PBE0-D3(BJ)/SMD//B3LYP-D4 predicts that the aqueous cleavage of the Si-N bond of Si(NHSiH3)(NH2)2-NHSiH3 (a cluster model of silicon nitride) by HF (3 further explicit waters, etchant at 1 mol/L, an alternative to the lowest path found, associative path) (remark: this method missed its lab check; ωB97M-V's Si-N barriers are far below those from measured etch rates) has a Gibbs free energy barrier at 25 °C (largest rise from the reactants or any preceding minimum) of 59.7 kJ/mol.
ωB97M-V/C-PCM//B3LYP-D4 predicts that the cleavage of the Si–O bond by aqueous F⁻ in the Si(OH)3-OSi(OH)3 cluster model of SiO2 (1 further explicit water, etchant at 1 mol/L, associative path) (remark: this method missed its lab check; with so few waters the separated reactants lie too high, so the etchant seems too reactive) has a Gibbs free energy barrier at 25 °C (largest rise from the reactants or any preceding minimum) of 50.1 kJ/mol and a log10 of the per-bond transition state theory rate in s⁻¹ at 25 °C in 1 M etchant of 4.0.
LC-ωPBE-D3(BJ)/SMD//B3LYP-D4 gives the aqueous cleavage of the Ge-O bond of GeH3-OH by H2O2 (keeping its O-O bond) (3 further explicit waters, etchant at 1 mol/L, associative path) (remark: this method missed its lab check) a Gibbs free energy barrier at 25 °C (largest rise from the reactants or any preceding minimum) of 90.0 kJ/mol and a log10 of the per-bond transition state theory rate in s⁻¹ at 25 °C in 1 M etchant of -3.0.
LC-ωPBE-D3(BJ)/SMD//B3LYP-D4 predicts that the reaction in which aqueous peracetic acid oxidizes the silicon–hydrogen bond of the Si(GeH3)2(SiH3)-H cluster model for SiGe (3 additional explicit water molecules, 1 M etchant, single-step oxidation) (remark: this method missed its lab check; B3LYP-D4 and ωB97M-V disagree, so the saddle may be misplaced) has a Gibbs free energy barrier at 25 °C (largest rise from the reactants or any preceding minimum) of 159.1 kJ/mol and a log10 of the per-bond transition state theory rate in s⁻¹ at 25 °C in 1 M etchant of -15.1.
r2SCAN-D4/SMD//B3LYP-D4 predicts that Si–O bond cleavage by HF in the low-k organosilicate cluster model Si(CH3)2(OH)-OSiH3 in aqueous solution (associative attack at 1 molar etchant, with 3 more water molecules included explicitly) (remark: this method missed its lab check) has a Gibbs free energy barrier at 25 °C (largest rise from the reactants or any preceding minimum) of 73.8 kJ/mol and a log10 of the per-bond transition state theory rate in s⁻¹ at 25 °C in 1 M etchant of -0.1.
ωB97M-V/SMD//B3LYP-D4 gives the aqueous cleavage of the Ge-Si bond of Ge(OSiH3)3-SiH3 (a cluster model of SiGe under its native oxide) by water (associative mechanism in pure water, 3 extra explicit H2O, alternative to the lowest-energy path found) (remark: this method missed its lab check; ωB97M-V's barriers for Ge and SiGe are far above those from measured etch rates) a Gibbs free energy barrier at 25 °C (largest rise from the reactants or any preceding minimum) of 188.4 kJ/mol.
LC-ωPBE-D3(BJ)/SMD//B3LYP-D4 gives H3PO4-mediated Si–N bond scission by water at the Si(NH2)2-NH unit of the Si(NH2)2NH(SiH2NH) ring (silicon nitride cluster model, aqueous phase) (associative attack at 1 molar etchant, with 3 more water molecules included explicitly) (remark: this method missed its lab check; probably overstates the barrier, as another protonated group would leave first; another path, with a much lower barrier, may be taken instead; ωB97M-V's Si-N barriers are far below those from measured etch rates) a Gibbs free energy barrier at 25 °C (largest rise from the reactants or any preceding minimum) of 86.3 kJ/mol and a log10 of the per-bond transition state theory rate in s⁻¹ at 25 °C in 1 M etchant of -2.3.
LC-ωPBE-D3(BJ)/SMD//B3LYP-D4 gives the aqueous In(OH)2(H2O)-SbH2 + OH⁻ reaction (In–Sb cleavage, InSb cluster model) (explicit solvation by 3 extra waters, 1 molar etchant, hydrolytic mechanism) (remark: this method missed its lab check; the metal has fewer neighbors than in many solids, so may react far more easily than its film; the metal may hold too few waters; ωB97M-V's barriers on metals are below measured ones) a Gibbs free energy barrier at 25 °C (largest rise from the reactants or any preceding minimum) of 120.9 kJ/mol and a log10 of the per-bond transition state theory rate in s⁻¹ at 25 °C in 1 M etchant of -8.4.
ωB97M-V/SMD//B3LYP-D4 gives Si-C bond scission in Si(OSiH3)3-CH3 (low-k SiCOH cluster model) by aqueous F⁻ in the presence of NH4⁺ (adduct-free direct pathway, 1 M etchant as a preformed complex, 3 added explicit waters) (remark: this method missed its lab check) a Gibbs free energy barrier at 25 °C (largest rise from the reactants or any preceding minimum) of 180.7 kJ/mol and a decadic logarithm of the Eyring–Polanyi rate per bond in s⁻¹ at 25 °C with the pre-formed etchant complex at 1 mol dm⁻³ of -18.9.
PBE0-D3(BJ)/SMD//B3LYP-D4 gives the aqueous oxidation of the Si-Si bond of SiF-Si across the dimer of a nine-atom cage cut from Si(100) and capped with H (a cluster model of silicon) by H2O2 (with 3 extra water molecules treated explicitly, 1 mol L⁻¹ etchant, oxidation via a multistep mechanism) (remark: this method missed its lab check) a Gibbs free energy barrier at 25 °C (largest rise from the reactants or any preceding minimum) of 71.6 kJ/mol and a log10 of the per-bond transition state theory rate in s⁻¹ at 25 °C in 1 M etchant of 0.3.
PBE0-D3(BJ)/SMD//B3LYP-D4 gives the aqueous cleavage of the Si-O bond of Si(OH)3-OHf(OH)3 (a cluster model of a silicate of Hf) by F⁻ (3 further explicit waters, etchant at 1 mol/L, an alternative to the lowest path found, associative path) (remark: this method missed its lab check; the metal has fewer neighbors than in many solids, so may react far more easily than its film; the metal may hold too few waters; forms with a further bridge, which can be much lower, were left out) a Gibbs free energy barrier at 25 °C (largest rise from the reactants or any preceding minimum) of 62.1 kJ/mol.
PBE0-D3(BJ)/SMD//B3LYP-D4 predicts that Si–Sn oxidation by HO2⁻(aq) in SiGeSn modeled as the SiF3-SnH3 cluster (with 3 extra water molecules treated explicitly, 1 mol L⁻¹ etchant, oxidation via a multistep mechanism) (remark: this method missed its lab check; B3LYP-D4 and ωB97M-V disagree, so the saddle may be misplaced) has a ΔG‡ at 25 °C (maximum rise in G from the reactants or any prior on- or off-path minimum) of 43.4 kJ/mol and a log10 of the per-bond transition state theory rate in s⁻¹ at 25 °C in 1 M etchant of 5.2.
DLPNO-CCSD(T)/CBS//B3LYP-D4 plus ωB97M-V/SMD solvation predicts that the aqueous Si-Si cleavage reaction between HCl and the SiH(SiH3)2-SiH3 cluster model of silicon (adduct-free direct pathway, 1 M etchant as a preformed complex, 3 added explicit waters) (remark: this method missed its lab check) has a Gibbs free energy barrier at 25 °C (largest rise from the reactants or any preceding minimum) of 148.7 kJ/mol and a decadic logarithm of the Eyring–Polanyi rate per bond in s⁻¹ at 25 °C with the pre-formed etchant complex at 1 mol dm⁻³ of -13.3.
LC-ωPBE-D3(BJ)/SMD//B3LYP-D4 gives H2SO4 attack on a Ga(OH)2(H2O)-AsH2 cluster representing GaAs with Ga–As bond rupture in aqueous medium (1 M pre-complexed etchant, +3 explicit H2O, new metal-ligand bond forms first) (remark: this method missed its lab check; the metal has fewer neighbors than in many solids, so may react far more easily than its film; the metal may hold too few waters; ωB97M-V's barriers on metals are below measured ones) a ΔG‡ at 25 °C (maximum rise in G from the reactants or any prior on- or off-path minimum) of 55.4 kJ/mol and a decadic logarithm of the Eyring–Polanyi rate per bond in s⁻¹ at 25 °C with the pre-formed etchant complex at 1 mol dm⁻³ of 3.1.
r2SCAN-D4/SMD//B3LYP-D4 predicts that the aqueous cleavage of the Hf-O bond of Hf(OH)3-OZr(OH)3 (a cluster model of doped or mixed HfO2) by F⁻ (3 further explicit waters, etchant at 1 mol/L, an alternative to the lowest path found, a path on which the metal first binds the new group) (remark: this method missed its lab check; the metal has fewer neighbors than in many solids, so may react far more easily than its film; the metal may hold too few waters; ωB97M-V's barriers on metals are below measured ones; forms with a further bridge, which can be much lower, were left out) has a Gibbs free energy barrier at 25 °C (largest rise from the reactants or any preceding minimum) of 56.9 kJ/mol.
r2SCAN-D4/SMD//B3LYP-D4 gives water-induced Si-C bond scission in the Si(OH)3-CH2SiH3 cluster model of SiC or SiCO in aqueous solution (pure water, 2 explicit water molecules added, direct reaction, no adduct formed) (remark: this method missed its lab check) a Gibbs free energy barrier at 25 °C (largest rise from the reactants or any preceding minimum) of 172.3 kJ/mol and a log10 of the Eyring rate constant per bond (s⁻¹) in pure water at 25 °C of -17.4.
LC-ωPBE-D3(BJ)/SMD//B3LYP-D4 predicts that the aqueous cleavage of the Si-Si bond of Si(SiH3)(CH3)(OH)-SiH3 (a cluster model of silicon with carbon) by F⁻ (associative attack at 1 molar etchant, with 3 more water molecules included explicitly) (remark: this method missed its lab check) has a Gibbs free energy barrier at 25 °C (largest rise from the reactants or any preceding minimum) of 83.8 kJ/mol and a log10 of the per-bond transition state theory rate in s⁻¹ at 25 °C in 1 M etchant of -1.9.
r2SCAN-D4/SMD//B3LYP-D4 predicts that the aqueous cleavage of the Si-H bond of Si(SiH3)(CH3)(OH)-H (a cluster model of silicon with carbon) by water (associative pathway in pure water, 3 extra explicit H2O) (remark: this method missed its lab check) has a Gibbs free energy barrier at 25 °C (largest rise from the reactants or any preceding minimum) of 99.0 kJ/mol and a log10 of the Eyring rate constant per bond (s⁻¹) in pure water at 25 °C of -4.6.
LC-ωPBE-D3(BJ)/SMD//B3LYP-D4 predicts that the aqueous etch step in which OH⁻ breaks the Si-O bond of the SiF3-OSi(CH3)3 cluster (a model for a silylated oxide or low-k layer) (associative attack at 1 molar etchant, with 3 more water molecules included explicitly) (remark: this method missed its lab check) has a Gibbs free energy barrier at 25 °C (largest rise from the reactants or any preceding minimum) of 71.9 kJ/mol and a log10 of the per-bond transition state theory rate in s⁻¹ at 25 °C in 1 M etchant of 0.2.
PBE0-D3(BJ)/SMD//B3LYP-D4 gives aqueous-phase silicon–nitrogen bond hydrolysis assisted by H3PO4 in silicon nitride modeled as the Si(NH2)3-NHSiF3 cluster (3 extra explicit H2O, [etchant] = 1 M, associative alternative to the lowest pathway found) (remark: this method missed its lab check; ωB97M-V's Si-N barriers are far below those from measured etch rates) a Gibbs free energy barrier at 25 °C (largest rise from the reactants or any preceding minimum) of 109.0 kJ/mol.
ωB97M-V/SMD//B3LYP-D4 gives the aqueous cleavage of the Si-O bond of Si(OSi(OH)3)(OH)2-OSi(OH)3 (a cluster model of SiO2) by H3PO4 (associative attack at 1 molar etchant, with 3 more water molecules included explicitly) (remark: this method missed its lab check) a Gibbs free energy barrier at 25 °C (largest rise from the reactants or any preceding minimum) of 63.3 kJ/mol, a log10 of the per-bond transition state theory rate in s⁻¹ at 25 °C in 1 M etchant of 1.7 and an Eyring log(k_2/M⁻¹ s⁻¹) per bond at 25 °C and infinite dilution of 1.7.
ωB97M-V/C-PCM//B3LYP-D4 gives the aqueous cleavage of the Si-C bond of Si(OH)3-CH=CH2 (a cluster model of a low-k film, as made or after a plasma) by water (alt. to lowest path found, direct mechanism with no adduct intermediate, pure H₂O, 3 additional explicit H₂O) (remark: this method missed its lab check) a Gibbs free energy barrier at 25 °C (largest rise from the reactants or any preceding minimum) of 181.7 kJ/mol.
PBE0-D3(BJ)/SMD//B3LYP-D4 gives the aqueous cleavage of the Si-B bond of Si(OH)3-BH3⁻ (a cluster model of boron-doped silicon) by OH⁻ (3 further explicit waters, etchant at 1 mol/L, an alternative to the lowest path found, dissociative path) (remark: this method missed its lab check; continuum solvation is poor at so high a charge) a Gibbs free energy barrier at 25 °C (largest rise from the reactants or any preceding minimum) of 147.9 kJ/mol.
ωB97M-V/C-PCM//B3LYP-D4 predicts that the aqueous cleavage of the Si-H bond of Si(GeH3)(OH)2-H (a cluster model of SiGe) by water (3 further explicit waters, in pure water, associative path) (remark: this method missed its lab check) has a Gibbs free energy barrier at 25 °C (largest rise from the reactants or any preceding minimum) of 102.1 kJ/mol and a log10 of the Eyring rate constant per bond (s⁻¹) in pure water at 25 °C of -5.1.